| Formula | Space group | Functional | Atomic volume [Å^3/atom] |
|---|---|---|---|
| Mg4Rh2Ag3 | P-3m1 | PET-MAD-S 1.6 (machine-learned potential) | 16.2 |
| ordered Mg0.5Cd0.25Hg0.25Te0.5Se0.5 | P1 | PET-OMAD-S (machine-learned potential) | 30.4 |